Computed values

Q: What does hybrid DFT (HSE06) give for RuPtZnAl (F-43m)?
A: The electronic DOS in a window of about ±0.4 eV centered on the Fermi energy is 0.237 states/eV per atom.

Task: estimate the MS-B86bl result for Mg3Pd2Ag3 (P-62m).
Answer: electronic DOS in a window of about ±0.4 eV centered on the Fermi energy 0.318 states/eV per atom

Q: What does DFT-PBEsol give for Zn substituting for Al in HfRhAl (Pnma) (1 in 8)?
A: The electronic DOS in a window of about ±0.4 eV centered on the Fermi energy is 0.487 states/eV per atom.

Task: estimate the hybrid DFT (HSE06) result for a neutral vacant Zr site (site 3 of 3) in HfZr2N3 (P-6m2) (48-atom cell).
Answer: electronic DOS in a window of about ±0.4 eV centered on the Fermi energy 0.208 states/eV per atom

Task: estimate the r²SCAN+SOC result for Ta9Zn2Pd25 (Cm) (close pair).
Answer: electronic DOS in a window of about ±0.4 eV centered on the Fermi energy 0.421 states/eV per atom

Q: What does DFT (LDA) give for a neutral vacant Ir site in IrPdZnSn (I-4m2) (32-atom cell)?
A: The electronic DOS in a window of about ±0.4 eV centered on the Fermi energy is 0.403 states/eV per atom.

Q: What does BEEF-vdW give for ZrTa2Ir9 (P4/mmm)?
A: The electronic DOS in a window of about ±0.4 eV centered on the Fermi energy is 0.516 states/eV per atom.

Q: What does r²SCAN+rVV10 give for As substituting for Ge (site 1 of 2) in Fe2AlGe (Pm-3m) (1 in 8)?
A: The electronic DOS in a window of about ±0.4 eV centered on the Fermi energy is 0.789 states/eV per atom.